DFT results

formula & system & functional & remark & result \\
\hline
amorphous SiO2 with 4.1 OH per nm² & etch step (*O)3Si(OH) + H2O(g) → (*O)2Si(OH)2 + *OH (H2O breaking the Si-O back bond, with a neighbouring group of the surface as the proton's relay), at the Si that starts bonded to O at 1.59, O at 1.62, O at 1.64 and O at 1.65 Å, whose 1.65 Å bond breaks, 1.45 nm² cell & r²SCAN+rVV10 & not checked against measurements; one patch of a glass that a learned potential made; one site of one small amorphous model; the surface is metastable, as it has a lower form & reactant adsorption energy (negative if bound) -0.71 eV; energy of the product state with respect to the non-interacting reactants -0.80 eV; energy of reaction from isolated reactants to product at the most favorable site sampled -1.29 eV \\
Si(111), with one F on each top Si atom & etch step (*Si)SiF3 + HCl(g) → *SiH + SiClF3(g) (HCl breaking the last Si-Si back bond; once the site has reacted with 2 F2), 1.15 nm² cell & HSE06-D3(BJ)//r²SCAN+rVV10 & not checked against measurements; an adsorbed atom starts beneath the surface & reactant adsorption energy (negative if bound) -0.07 eV; reaction energy from separated reactants to separated products at the most favorable site found -1.35 eV \\
(100)-(2×1) Si$_{0.5}$Ge$_{0.5}$ with one H on each dimer atom & etch step (*Ge)2(*GeH)SiH + Cl2(g) → (*Ge)2SiHCl + *GeHCl (Cl2 breaking the Si-Ge dimer bond), Si site with initial d(Si–H) = 1.49 Å and d(Si–Ge) = 2.38, 2.39, 2.44 Å, 1.22 nm² supercell & RPBE//r²SCAN+rVV10 & not checked against measurements; one random arrangement of the alloy & adsorption energy before reaction (negative if bound) 0.10 eV; reaction energy ΔE$_r$ from the isolated reactants to the product -2.33 eV; energy of reaction at the most stable site found, referenced to the separated reactants -2.51 eV \\
fluorinated (111) surface of cubic bixbyite In$_2$O$_3$, 3.4 F atoms/nm² & ligand transfer F* + BCl3 → Cl* + BFCl2, which hands Cl to a top In atom (originally bonded to 3 O and 3 F), lateral cell area of 1.78 nm² & RPBE//r²SCAN+rVV10 & not checked against measurements & adsorption energy before reaction (negative if bound) -0.51 eV; energy of the separated products relative to the separated reactants -0.72 eV; energy of the adsorbed product state with respect to the separated reactants -0.56 eV; reaction energy of the product desorption step -0.16 eV \\
AlN(10$\bar{1}$0) with NH$_2$ on every surface Al and H on every surface N, one per atom & reaction N-H* + SiH2Cl2 → N-SiH2Cl* + HCl (first ligand exchange), 0.93 nm² slab cell & r²SCAN+rVV10 & not checked against measurements & adsorption energy before reaction (negative if bound) -1.03 eV; reaction energy with both reactants and products at infinite separation -0.01 eV; reaction energy at the most stable site found, from separated reactants to separated products -0.17 eV; pre-desorption reaction energy, from separated reactants to adsorbed products -0.48 eV; E$_{des}$ (product) 0.47 eV \\
amorphous Si$_3$N$_4$ surface with 4.3 F/nm² and 4.3 NH/nm² & etch step (*N)2SiF2 + FNO(g) → (*N)SiF3 + *N(NO) (FNO breaking the Si-N back bond; once the site has reacted with 1 HF), at the silicon atom that originally has 1.58 and 1.58 Å Si-F bonds and 1.72 and 1.74 Å Si-N bonds, losing the 1.72 Å bond, 1.16 nm² per cell & r²SCAN+rVV10 & not checked against measurements; one patch of a glass that a learned potential made; one site of one small amorphous model; the surface is metastable, as it has a lower form & reactant adsorption energy (negative if bound) -0.48 eV; energy of reaction from isolated reactants to product at the most favorable site sampled -1.64 eV \\
otherwise H-terminated 4H-SiC(0001) with bilayer steps & reaction C2H4(g) → C2H4* (addition to dangling bonds; one C atom bonds to each site) at two neighbouring atoms of a step's edge (bare C and bare C), 2.62 nm² slab cell & RPBE//r²SCAN+rVV10 & not checked against measurements & adsorption energy before reaction (negative if bound) 0.14 eV; overall reaction energy, from the separated reactants to the product -2.29 eV \\